Simulation summary

DFT-HSE06 predicts that Mg2Pd2Zn [Immm, orthorhombic] (remark: without LO-TO splitting) has a highest optical phonon frequency at Γ of 296 cm^-1.